Simulation summary

an isolated pair of neutral Cl and Y atoms, lowest electronic state found, head-on collision, by centre-of-mass energy / scalar-relativistic MP2 (remark: not checked against measurements) / closest-approach distance at 1 eV: 1.757 Å / closest-approach distance at 3 eV: 1.699 Å / closest-approach distance at 10 eV: 1.559 Å / closest-approach distance at 30 eV: 1.348 Å / closest-approach distance at 300 eV: 0.795 Å / closest-approach distance at 1000 eV: 0.538 Å
Nb [Im-3m], impurity-diffusion jump of one germanium atom into a neighboring niobium vacancy, 2.86 Å hop along (0.5, 0.5, 0.5) in fractional coordinates / RPBE + a wind-force scattering model (remark: the same calculation in r2SCAN missed its lab check; its sign is often wrong in transition metals) / wind effective charge–resistivity product K for current along the hop direction (negative if the atom is pushed with the electrons): 74 micro-ohm cm
hydroxylated (001) surface of anatase TiO2 with 4.7 terminal OH groups per nm², C atom (bonded to 3 H and N; one of 2 alike) of intact adsorbed SiMe3(NMe2), adsorbed at an areal density of 0.78/nm² / r2SCAN ΔSCF on r2SCAN+rVV10 geometries (remark: not checked against measurements; the real surface's full reconstruction is left out; at best metastable, as a reacted form is lower) / binding-energy offset of the C 1s XPS peak from that of C bonded to 3 H and one N in gas-phase N-(trimethylsilyl)dimethylamine: -0.59 eV / C 1s core-level shift in the initial-state approximation, referenced to C bonded to 3 H and N in gaseous Me3SiNMe2: 0.80 eV / C 1s final-state shift relative to C bonded to 3 H and N in gas-phase DMATMS: -1.39 eV
MoCl5 + CH3OH → Mo(CH3O)Cl4 + HCl (gas-phase protonolysis) / transition-state theory with Eckart tunneling on r2SCAN-D4//ωB97X-D3(BJ) (remark: the same calculation in ωB97M-V missed its lab check on rates) / log10 k at 100 °C (high-pressure limit, k in cm³ molecule⁻¹ s⁻¹): -13.1 / log10 k at 200 °C (high-pressure limit, k in cm³ molecule⁻¹ s⁻¹): -13.4 / log10 k at 300 °C (high-pressure limit, k in cm³ molecule⁻¹ s⁻¹): -13.5 / log10 k at 400 °C (high-pressure limit, k in cm³ molecule⁻¹ s⁻¹): -13.6
gas-phase dissociative ionization e⁻ + MoCl(PMe3) → MoCl + PMe3⁺ + 2 e⁻ / ωB97M-V//ωB97X-D3(BJ) (remark: not checked against measurements) / thermodynamic threshold (T = 0 K): 9.38 eV
a bilayer of α-In2Se3 (fourfold side up) on α-In2Se3 (fourfold side down) in AbBcA BaCcB stacking, sites lettered from the bottom, anions in capitals / rev-vdW-DF2 (remark: not checked against measurements; a layer's own planes slip at some shifts, so it may keep its form only by symmetry) / electrostatic potential difference (vacuum above minus vacuum below): 32.1 mV / interlayer C-mode frequency (rigid-layer approximation): 12.9 cm^-1 / rigid-layer LBM frequency: 21.8 cm^-1 / mean on-site electrostatic potential of the top layer with respect to that of the bottom layer: 32.4 mV
BH3(ads) → BH2(ads) + H(ads) on Rh(111) at a B precoverage of 23.8 nm⁻², simulation cell of 1.01 nm² in the surface plane / harmonic transition-state theory on r2SCAN+rVV10//rev-vdW-DF2 (remark: the same calculation in rev-vdW-DF2 missed its lab check on clean surfaces' barriers; the layer has a lower arrangement that the search missed; the surface itself rearranges; counts from the reactant's rearranged layer; the top may be too high, as its layer is in a higher form than the reactant's; the slab's lower magnetic state isn't used) / log10 of the reaction probability per incident gas molecule at 300 °C: 0.0
gaseous GaCl2, name: gallium dichloride / binary-encounter-Bethe (BEB) theory on Hartree-Fock orbitals with an ωB97M-V threshold (remark: not checked against measurements) / energy of the electron-impact ionisation cross-section maximum: 70 eV
fluorine-passivated α-Al2O3(0001) with 10.2 fluorine atoms per nm², reaction Al(py)2* + 3 F* → Al vacancy + AlF3(py)2(g) (py = pyridine) at a top Al atom (originally bonded to 3 F and 3 O), reconstructed surface, 1.37 nm² cell / HSE06-D3(BJ)//r2SCAN+rVV10 (remark: not checked against measurements; a state may be metastable; the starting site has a lower form; the surface has many rebuilt forms, and lower ones may exist) / E_des of the etch product: 5.11 eV
the reaction SiN(CH3)2* → N(CH3)2* + Si* on Ni-terminated δ-Ni2Si(100) (axes b < a < c) / rev-vdW-DF2 (remark: not checked against measurements; the surface itself rearranges) / reaction energy relative to isolated adsorbed species, without coadsorbate interactions: 0.08 eV
amorphous InGaZnO4 of low density (5.24 g/cm³), O atom (bonded to 1 In, 1 Ga and 1 Zn at 1.83 to 2.06 Å), defect-free, quenched sample 6 / HSE06 on r2SCAN geometries (remark: such values missed their lab check; a learned potential made the glass) / C_Q (e²qQ/h) of ¹⁷O: 5.28 MHz
In-Ga-Zn oxide (amorphous, 5:1:6 metal atomic ratio), 30 In atoms, non-defective cell, melt-quench realization 2 / r²SCAN (remark: not checked against measurements; a learned potential made the glass) / mean initial-state 1s binding energy of the 14 In atoms bound to 5 O minus that of all In atoms: 0.19 eV / mean initial-state 1s binding energy of the 13 In atoms bound to 6 O minus that of all In atoms: -0.24 eV
SiHI adsorbed on Si-terminated Mo5Si3(110) / rev-vdW-DF2 (remark: this method missed its lab check) / energy of formation from SiH4(g), HI(g) and H2(g): -1.87 eV
(111) surface of silicon with one H atop every top-layer Si atom, etch step (*Si)SiF3 + HF(g) + H2O(g) → *SiH + H2O(g) + SiF4(g) (HF breaking the last Si-Si back bond, with H2O as the proton's relay; once the site has reacted with 2 HF), lateral cell area of 1.15 nm² / r2SCAN+rVV10 / difference in zero-point energy between the transition state and the adsorbed state (TS minus adsorbed): -0.14 eV / zero-point correction to the apparent activation barrier, measured from the separated reactants: 0.02 eV / zero-point correction to the co-adsorption energy of both molecules before reaction: 0.17 eV
tetragonal NbRu, geometry optimized at the r²SCAN level / PBEsol + Boltzmann transport with a constant mean free path (remark: not checked against measurements; the lattice has imaginary phonons at 295 K in one or more functionals) / Δρ⊥/ρ0 (orbital, averaged over three axes, Bλ = 100 T·nm): 0.52 % / Δρ⊥/ρ0 (orbital, averaged over three axes, Bλ = 1000 T·nm): 20 % / longitudinal Lorentz-force magnetoresistance Δρ/ρ0 (three-axis mean, B × mean free path = 100 T nm): 0.27 % / longitudinal Lorentz-force magnetoresistance Δρ/ρ0 (three-axis mean, B × mean free path = 1000 T nm): 7.7 %
C3≡Si• dangling bond near the SiO2/4H-SiC polar-face interfaces, model 2, 0.8 Å inside 4H-SiC from interface 1, SiO2/4H-SiC on the (0001) Si face / HISS (remark: one site in one model; the same calculation in HSE06 failed its lab check) / spacing of the (q/q−1) and (q+1/q) charge transition levels, U_eff = ε(q/q−1) − ε(q+1/q), at q = 0: 1.36 eV